First-principles data

[r2SCAN+rVV10] PuLiCl5 in C2/c: n-type DOS effective mass = 9.0 m0, effective density of states at the conduction band edge at room temperature = 6.8e+20 per cm³, energy distance to the next-lowest conduction band with the same spin orientation = 0.00 eV, separation between the spin-up and spin-down conduction band minima = 1.10 eV, effective mass of a hole (m*_h) = 6.0 m0, valence-band density-of-states effective mass = 4.1 m0
[r2SCAN] CoCu2SiS4 in Pmn21: n-type DOS effective mass = 9.0 m0, effective density of states at the conduction band edge at room temperature = 6.7e+20 per cm³, energy distance to the next-lowest conduction band with the same spin orientation = 0.00 eV, effective mass of a hole (m*_h) = 1.3 m0, valence-band density-of-states effective mass = 2.1 m0, effective density of states in the valence band at room temperature = 7.4e+19 per cm³
[r2SCAN] Tm2S3 in Pnma: n-type DOS effective mass = 0.45 m0, effective density of states at the conduction band edge at room temperature = 7.6e+18 per cm³, energy offset of the second conduction band from the first = 0.92 eV, effective mass of a hole (m*_h) = 0.73 m0, valence-band density-of-states effective mass = 0.81 m0, effective density of states in the valence band at room temperature = 1.8e+19 per cm³
[r2SCAN+rVV10] Al2PtBr4Cl4 in C2/m: n-type DOS effective mass = 10 m0, effective density of states at the conduction band edge at room temperature = 8.2e+20 per cm³, energy offset of the second conduction band from the first = 2.76 eV, effective mass of a hole (m*_h) = 6.2 m0, valence-band density-of-states effective mass = 11 m0, effective density of states in the valence band at room temperature = 9.7e+20 per cm³
[r2SCAN+rVV10] Fr2S3 in Cmc21: n-type DOS effective mass = 0.81 m0, effective density of states at the conduction band edge at room temperature = 1.8e+19 per cm³, energy offset of the second conduction band from the first = 1.04 eV, effective mass of a hole (m*_h) = 7.0 m0, valence-band density-of-states effective mass = 7.4 m0, effective density of states in the valence band at room temperature = 5.1e+20 per cm³
[r2SCAN] FeMg2H6 in Fm-3m: n-type DOS effective mass = 2.2 m0, effective density of states at the conduction band edge at room temperature = 8.2e+19 per cm³, energy offset of the second conduction band from the first = 1.87 eV, effective mass of a hole (m*_h) = 6.8 m0, valence-band density-of-states effective mass = 33 m0, effective density of states in the valence band at room temperature = 4.7e+21 per cm³
[r2SCAN+U] UCuF6 in P-1: n-type DOS effective mass = 3.4 m0, effective density of states at the conduction band edge at room temperature = 1.6e+20 per cm³, energy distance to the next-lowest conduction band with the same spin orientation = 1.57 eV, separation between the spin-up and spin-down conduction band minima = 2.26 eV, effective mass of a hole (m*_h) = 4.6 m0, valence-band density-of-states effective mass = 6.7 m0
[r2SCAN] Cu2CsF7 in C2/c: n-type DOS effective mass = 23 m0, effective density of states at the conduction band edge at room temperature = 2.8e+21 per cm³, energy offset of the second conduction band from the first = 0.00 eV, effective mass of a hole (m*_h) = 9.3 m0, valence-band density-of-states effective mass = 8.1 m0, effective density of states in the valence band at room temperature = 5.7e+20 per cm³